[rev-vdW-DF2//r2SCAN+rVV10] bare W(110) following iodine adsorption, 4.7 × 10¹⁴ cm⁻² I added, 0.85 nm² surface cell (remark: r2SCAN+rVV10 missed its lab check on level shifts): φ = 4.12 eV, ΔΦ relative to the unmodified surface = -0.88 eV
[RPBE//r2SCAN+rVV10] originally bare NbN(100) in which 7.7 N per nm² were replaced by 3 F apiece, 0.78 nm² surface cell (remark: a rebuilt layer, which a real surface needn't reach; r2SCAN+rVV10's magnetism here may be an artefact; the slab may be too thin): φ = 5.61 eV, ΔΦ relative to the unmodified surface = 2.61 eV
[RPBE on rescaled r2SCAN geometries] cubic tantalum carbide (TaC) (space group #225), unsupported 1.93-nm-thick nanosheet with (111) faces, made, 15-layer slab, Ta-terminated on both sides (remark: this method missed its lab check on elements' work functions): electron work function = 4.62 eV
[rev-vdW-DF2//r2SCAN+rVV10] bare Al(100) following sulfur adsorption, 9.4 × 10¹⁴ cm⁻² S added, 1.27 nm² surface cell (remark: a rebuilt layer, which a real surface needn't reach; r2SCAN+rVV10 missed its lab check on level shifts): φ = 4.89 eV, ΔΦ relative to the unmodified surface = 0.45 eV
[RPBE on rescaled r2SCAN geometries] tetragonal zirconium trialuminide (Al3Zr) (space group #139), free-standing [100] nanowire (d = 1.15 nm), D0₂₃-type, 24 atoms per period along the axis, Al18Zr6 (remark: this method missed its lab check on elements' work functions): electron work function = 3.86 eV
[RPBE//r2SCAN+rVV10] C54-TiSi2(001), restructured from the clean surface, after adsorbing 11.5 Br per nm², 1.57 nm² surface cell (remark: a rebuilt layer, which a real surface needn't reach): φ = 5.05 eV, ΔΦ relative to the unmodified surface = 0.76 eV
[r²SCAN] TaAs (space group I41md), free-standing 0.59 nm thick (001) film, 4 atomic layers, unlike faces with the top one Ta-terminated, with 8.4 O atoms/nm² adsorbed in an ordered layer on the top face (remark: this method missed its lab check on elements' work functions): (Φ_top + Φ_bottom)/2 = 5.18 eV
[RPBE//r2SCAN+rVV10] bare Au(111) following fluorine adsorption, 1.1 × 10¹⁴ cm⁻² F added, 0.87 nm² surface cell (remark: r2SCAN+rVV10 missed its lab check on level shifts): φ = 5.26 eV, ΔΦ relative to the unmodified surface = 0.27 eV
[RPBE on rescaled r2SCAN geometries] HfSi2 (space group Cmcm), free-standing 0.92 nm diameter [100] nanowire, 15 atoms per repeat, as Hf5Si10 (remark: this method missed its lab check on elements' work functions; partly reconstructed from the ideal cut): electron work function = 3.83 eV
[r²SCAN] trigonal Al3Cu2 (space group #164), unsupported 2-nm-thick nanosheet with (0001) faces, made, slab of 20 atomic layers cleaved to leave Al 0.95 Å above the underlying Cu plane on each face (remark: this method missed its lab check on elements' work functions; magnetic here, unlike the bulk, perhaps spuriously): electron work function = 4.34 eV
[rev-vdW-DF2] an adlayer of OH on Al-terminated Ni2Al3(10-11), 1.21 nm² cell (remark: the surface itself rearranges): work function of the adsorbate-covered surface at 8.3 per nm² = 3.39 eV, average Bader charge per adsorbate at a coverage of 8.3 nm⁻² = -0.90 e, work function of the adsorbate-covered surface at 12.4 per nm² = 3.62 eV, average Bader charge per adsorbate at a coverage of 12.4 nm⁻² = -0.88 e
[r²SCAN] cubic tantalum nitride (TaN) (space group #225), unsupported 0.66-nm-thick nanosheet with (100) faces, made, 3-atomic-layer-thick film (remark: this method missed its lab check on elements' work functions): electron work function = 3.32 eV
[rev-vdW-DF2] adlayer of COD on Ir(100), 1.19 nm² cell, cod: 1,5-cyclooctadiene (remark: a forced packing, past saturation): work function of the adsorbate-covered surface at 4.2 per nm² = 4.09 eV, average Bader charge per adsorbate at a coverage of 4.2 nm⁻² = -0.17 e
[r²SCAN] NbSi2 (space group P6222), free-standing 1.2 nm thick (10-10) film, 17 atomic layers, both faces Si-terminated and cut 0.66 Å above the next Si layer (remark: this method missed its lab check on elements' work functions): electron work function = 4.43 eV
[rev-vdW-DF2//r2SCAN+rVV10] initially bare Ag(100), after adsorbing 0.8 F per nm², 1.33 nm² cell (remark: r2SCAN+rVV10 missed its lab check on level shifts): φ = 4.72 eV, ΔΦ relative to the unmodified surface = 0.20 eV
[r²SCAN] cubic ScAl2 (space group #227), unsupported 2.4-nm-thick nanosheet with (111) faces, made, slab of 21 atomic layers cleaved to leave Al 1.64 Å above the underlying Sc plane on each face (remark: this method missed its lab check on elements' work functions): electron work function = 4.39 eV
[rev-vdW-DF2//r2SCAN+rVV10] bare Ru(0001) following iodine adsorption, 4.0 × 10¹⁴ cm⁻² I added, 0.76 nm² surface cell (remark: r2SCAN+rVV10 missed its lab check on level shifts): φ = 4.35 eV, ΔΦ relative to the unmodified surface = -0.88 eV
[rev-vdW-DF2] atomic F adsorbed on the Al/Cu-terminated (001) surface of η2-CuAl (axis setting b < c < a), surface cell area 1.23 nm² (remark: the surface itself rearranges; at best metastable in rev-vdW-DF2; may be far too high, as forms that rebuild the surface were set aside): work function of the adsorbate-covered surface at 10.6 per nm² = 5.62 eV, average Bader charge per adsorbate at a coverage of 10.6 nm⁻² = -0.90 e, work function of the adsorbate-covered surface at 13.0 per nm² = 5.89 eV, average Bader charge per adsorbate at a coverage of 13.0 nm⁻² = -0.89 e
[r²SCAN] cubic osmium monosilicide (OsSi) (space group #221), unsupported 0.21-nm-thick nanosheet with (110) faces, made, number of atomic layers N = 1 (remark: this method missed its lab check on elements' work functions; magnetic here, unlike the bulk, perhaps spuriously): electron work function = 4.79 eV